First-principles data

a (10-10)-oriented MgZn2-type Ni3SiW2 surface (film thickness 4.1 Å) was studied in DFT-PBE, where its ⟨dNN⟩ equals 2.361 Å, its geometric slab thickness excluding atomic radii equals 2.665 Å and its shortest nearest-neighbor distance equals 2.310 Å. The (110) facet of stishovite (silica) (film thickness 6.0 Å) was studied in DFT-PBE, where its ⟨dNN⟩ equals 1.717 Å, its geometric slab thickness excluding atomic radii equals 5.564 Å and its shortest nearest-neighbor distance equals 1.678 Å. Within DFT (LDA), a (11-20)-oriented NiPt surface (No. 166) (film thickness 6.7 Å) is found to have a ⟨dNN⟩ of 2.483 Å, a geometric slab thickness excluding atomic radii of 5.195 Å and a shortest nearest-neighbor distance of 2.409 Å. The (100) surface of NiAgCu2 (I-4m2) (3.7 Å film) was studied in DFT-r2SCAN, where its ⟨dNN⟩ equals 2.467 Å, its geometric slab thickness excluding atomic radii equals 2.627 Å and its shortest nearest-neighbor distance equals 2.414 Å. The (11-20) surface of CdZnSeTe (R3m) (6.5 Å film) was studied in DFT-r2SCAN, where its ⟨dNN⟩ equals 2.509 Å, its geometric slab thickness excluding atomic radii equals 4.673 Å and its shortest nearest-neighbor distance equals 2.377 Å. Within DFT-r2SCAN, a (100)-oriented Rh2Ru5 surface (No. 12) (film thickness 8.8 Å) is found to have a ⟨dNN⟩ of 2.568 Å, a geometric slab thickness excluding atomic radii of 7.906 Å and a shortest nearest-neighbor distance of 2.506 Å. Within PBE+D3(BJ), a sheet of WMoO4 (Cm) (1 layer) is found to have a ⟨dNN⟩ of 2.038 Å, a z_max − z_min of the atomic positions of 2.470 Å, an a-axis length of 2.826 Å and a lattice parameter b of 4.894 Å. Within DFT-PBEsol, a (110)-oriented film of NbC (niobium monocarbide) (≈13 Å thick, Nb → W substitution at the outermost Nb sites) is found to have a ⟨dNN⟩ of 2.153 Å, a z_max − z_min of the atomic positions of 11.02 Å and a nearest-neighbour separation between a substitutional atom and the host film of 2.028 Å. a (11-20)-oriented Au2Sr surface (No. 191) (film thickness 12.0 Å) was studied in DFT-PBE, where its ⟨dNN⟩ equals 2.947 Å, its geometric slab thickness excluding atomic radii equals 9.635 Å and its shortest nearest-neighbor distance equals 2.731 Å. Within DFT-PBE, the (11-20) surface of GaAlN2 (P3m1) (4.8 Å film) is found to have a ⟨dNN⟩ of 1.853 Å, a geometric slab thickness excluding atomic radii of 3.273 Å and a shortest nearest-neighbor distance of 1.807 Å. The (100) facet of ZrSiTe (zirconium silicon telluride) (No. 129) (film thickness 14.9 Å) was studied in DFT-PBEsol, where its ⟨dNN⟩ equals 2.724 Å, its geometric slab thickness excluding atomic radii equals 13.37 Å and its shortest nearest-neighbor distance equals 2.483 Å. Within DFT-PBEsol, a (001)-oriented C3NbTa2 surface (No. 139) (film thickness 6.7 Å) is found to have a ⟨dNN⟩ of 2.152 Å, a geometric slab thickness excluding atomic radii of 4.627 Å and a shortest nearest-neighbor distance of 2.074 Å. The (10-11) surface of Ag (R-3m) (9.8 Å film) was studied in DFT-r2SCAN, where its ⟨dNN⟩ equals 2.864 Å, its geometric slab thickness excluding atomic radii equals 8.390 Å and its shortest nearest-neighbor distance equals 2.838 Å. Within DFT-PBEsol, a (100)-oriented beta-Sn-type indium antimonide surface (film thickness 8.7 Å) is found to have a ⟨dNN⟩ of 2.980 Å, a geometric slab thickness excluding atomic radii of 5.967 Å and a shortest nearest-neighbor distance of 2.950 Å. Within PBE+D3(BJ), a sheet of MoReS3Se (Pmn21) (1 layer) is found to have a ⟨dNN⟩ of 2.411 Å, a z_max − z_min of the atomic positions of 3.471 Å, an a-axis length of 3.128 Å and a lattice parameter b of 5.493 Å. Within DFT-PBE, a (10-10)-oriented N3Nb2Ta surface (No. 189) (film thickness 4.5 Å) is found to have a ⟨dNN⟩ of 2.028 Å, a geometric slab thickness excluding atomic radii of 2.964 Å and a shortest nearest-neighbor distance of 1.986 Å. The (010) surface of In3GaN4 (Cm) (5.2 Å film) was studied in DFT-PBEsol, where its ⟨dNN⟩ equals 1.998 Å, its geometric slab thickness excluding atomic radii equals 3.722 Å and its shortest nearest-neighbor distance equals 1.856 Å. Within DFT-PBE, a (11-20)-oriented Al2AsP surface (No. 156) (film thickness 11.9 Å) is found to have a ⟨dNN⟩ of 2.385 Å, a geometric slab thickness excluding atomic radii of 10.56 Å and a shortest nearest-neighbor distance of 2.318 Å. Within DFT-PBE, a (0001)-oriented beta-germanium nitride surface (film thickness 4.7 Å) is found to have a ⟨dNN⟩ of 1.816 Å, a geometric slab thickness excluding atomic radii of 3.854 Å and a shortest nearest-neighbor distance of 1.762 Å. Within DFT-PBEsol, a (010)-oriented HfSi2Ti surface (No. 26) (film thickness 5.1 Å) is found to have a ⟨dNN⟩ of 2.503 Å, a geometric slab thickness excluding atomic radii of 4.257 Å and a shortest nearest-neighbor distance of 2.384 Å. Within DFT-PBE, the (001) surface of Ca2Ag7 (Cmcm) (14.3 Å film) is found to have a ⟨dNN⟩ of 2.912 Å, a geometric slab thickness excluding atomic radii of 11.96 Å and a shortest nearest-neighbor distance of 2.761 Å. Within DFT (LDA), a (100)-oriented Ge2IrPt surface (No. 31) (film thickness 3.6 Å) is found to have a ⟨dNN⟩ of 2.445 Å, a geometric slab thickness excluding atomic radii of 2.637 Å and a shortest nearest-neighbor distance of 2.445 Å. a (11-20)-oriented ScSe2Tl surface (No. 166) (film thickness 5.8 Å) was studied in DFT-PBEsol, where its ⟨dNN⟩ equals 2.735 Å, its geometric slab thickness excluding atomic radii equals 4.324 Å and its shortest nearest-neighbor distance equals 2.540 Å. Within DFT-PBE, a (11-20)-oriented wurtzite zinc telluride surface (No. 186) (film thickness 8.7 Å) is found to have a ⟨dNN⟩ of 2.614 Å, a geometric slab thickness excluding atomic radii of 6.897 Å and a shortest nearest-neighbor distance of 2.592 Å. Within DFT-PBE, a (100)-oriented CaO6SrTi2 surface (No. 121) (film thickness 8.2 Å) is found to have a ⟨dNN⟩ of 1.997 Å, a geometric slab thickness excluding atomic radii of 7.410 Å and a shortest nearest-neighbor distance of 1.766 Å. Within DFT-PBEsol, the (10-10) surface of HfN (P63/mmc) (8.1 Å film) is found to have a ⟨dNN⟩ of 2.196 Å, a geometric slab thickness excluding atomic radii of 6.776 Å and a shortest nearest-neighbor distance of 2.161 Å. Within DFT-PBE, the (11-20) surface of Cd2MgSeTe2 (P3m1) (9.1 Å film) is found to have a ⟨dNN⟩ of 2.693 Å, a geometric slab thickness excluding atomic radii of 7.548 Å and a shortest nearest-neighbor distance of 2.527 Å. A sheet of PbSiCS (R3m) (1 layer) was studied in PBE+D3(BJ), where its ⟨dNN⟩ equals 2.035 Å, its z_max − z_min of the atomic positions equals 3.969 Å and its a-axis length equals 3.571 Å. The (001) facet of ZrAs2 (zirconium diarsenide) (No. 62) (film thickness 4.5 Å) was studied in DFT-PBEsol, where its ⟨dNN⟩ equals 2.622 Å, its geometric slab thickness excluding atomic radii equals 3.418 Å and its shortest nearest-neighbor distance equals 2.616 Å. a (0001)-oriented ilmenite lithium niobate surface (film thickness 4.7 Å) was studied in DFT-PBEsol, where its ⟨dNN⟩ equals 1.897 Å, its geometric slab thickness excluding atomic radii equals 3.095 Å and its shortest nearest-neighbor distance equals 1.890 Å. The (010) surface of In3AsSb2 (Imm2) (6.8 Å film) was studied in DFT-r2SCAN, where its ⟨dNN⟩ equals 2.726 Å, its geometric slab thickness excluding atomic radii equals 5.091 Å and its shortest nearest-neighbor distance equals 2.663 Å. Within PBE+D3(BJ), an atomically thin sheet of 3R-MoSSe (No. 160) (4-layer-thick film) is found to have a ⟨dNN⟩ of 2.445 Å, a z_max − z_min of the atomic positions of 21.74 Å and a mean interlayer d-spacing of 6.167 Å.